{"compound": "clean m-HfO2(001)", "system": "C atom (bonded to O and 2 C, and to O of the surface) of intact adsorbed acetylacetone (enol), θ = 0.95 nm⁻²", "method": "r²SCAN ΔSCF on r²SCAN+rVV10 geometries", "remark": "not checked against measurements; the surface is metastable, as it has a lower form; at best metastable, as a reacted form is lower; a bond of the surface opens", "shift in carbon 1s binding energy from that of carbon bonded to O and 2 C in gaseous acetylacetone at heavy-atom distances of 1.25, 1.43 and 1.50 Å [eV]": 0.71, "initial-state part of the C 1s shift (relative to C bonded to O and 2 C in gaseous Hacac, 1.25, 1.43 and 1.50 Å from its heavy neighbours) [eV]": 1.88, "final-state (screening) part of the C 1s shift (relative to C bonded to O and 2 C in gaseous Hacac, 1.25, 1.43 and 1.50 Å from its heavy neighbours) [eV]": -1.17}